r²SCAN, initial state alone run on Sn5P3F2 (R-3m, #166), element: Sn finished: average Sn 3d5/2 binding energy in the initial-state approximation = 484.86 eV, maximum Sn 3d5/2 BE difference between sites (initial-state estimate) = 0.40 eV